First-principles data

ZrN in P63/mmc
functional: PBE+rVV10L
density of states within about 0.2 eV of the Fermi level: 0.340 states/eV per atom
mean Fermi velocity: 5.715 10⁵ m/s

ThWB4 in Cmmm, Y substituting for Th, 1 in 4
functional: PET-OMat-S (machine-learned potential)
substitution energy: -0.2 eV

MgLu2Ga in Fm-3m, (110) surface, 10.0 Å film
functional: SCAN
calculated band gap: 0.0 eV

Al5PAs3Sb in Cm, (0 1 0) slab, film thickness 6.1 Å
functional: DFT (PBEsol)
surface energy: 0.8 J/m2

Ge2SiN4 in P21/m
functional: HSE06@PBE
calculated smallest direct gap: 4.208 eV

CsCl-type CoFe, Zn_Co, substitution level 1/16
functional: DFT (PBE)
lattice constant a: 2.847 Å
mean distance from the doped site to its 8 nearest neighbours: 2.510 Å
change in volume per atom: 0.546 %

Ga3NPAs in P3m1
functional: DFT-LDA
lattice constant a: 3.654 Å
lattice constant c: 9.051 Å

NbWSe4 in Cm, freestanding sheet, 2L
functional: DFT-LDA
density of states within about 0.2 eV of the Fermi level: 0.555 states/eV per atom

LiBiCl4 in C2/m, sheet, 1 layer
functional: PBE+D3(BJ)
mean distance to the nearest neighbour: 2.638 Å
height between the outermost atoms: 3.128 Å
lattice constant a: 3.916 Å
lattice constant b: 6.637 Å

Cd3ZnSSe3 in Cm, (010) surface, 8.3 Å film
functional: WC
electron affinity: 4.1 eV

WSTe in R3m, freestanding sheet, 4L
functional: PBE+D3(BJ)
mean distance to the nearest neighbour: 2.523 Å
height between the outermost atoms: 22.65 Å
mean spacing of the layers: 6.415 Å

WNbTe4, neutral Vac_Nb in a sheet, 36-atom host supercell, chemical potentials taken from the elemental phases
functional: DFT (PBEsol)
formation energy: 2.8 eV

theta-Al2Cu in I4/mcm, Fe substituting for Cu, 1 in 8
functional: DFT (PBE)
density of states within about 0.4 eV of the Fermi level: 0.396 states/eV per atom

InAlPSb in P3m1, (11-20) slab, film thickness 4.3 Å
functional: DFT (PBE)
mean distance to the nearest neighbour: 2.461 Å
distance between the film's outermost nuclei: 3.280 Å
shortest distance between two atoms: 2.317 Å

BiSbSeTe2 in R3m, freestanding sheet, 3L
functional: PBE+D3(BJ)
remark: doubtful
ionization energy: 4.7 eV

PtPdRu2Si4 in Pm, Zn_Ru (site 2 of 2), 25% Zn-doped
functional: DFT (PBE)
lattice constant a: 5.477 Å
lattice constant b: 3.506 Å
lattice constant c: 6.175 Å
mean distance from the doped site to its 6 nearest neighbours: 2.652 Å
change in volume per atom: 3.918 %